Q: What does r2SCAN give for LaCdPO (R-3m)?
A: The density is 6.066 g/cm3, the avg. NN distance rNN is 2.455 Å, the cell length a is 4.193 Å, the lattice parameter c is 32.19 Å and the avg. NN distance at the O site (4 neighbors) is 2.459 Å.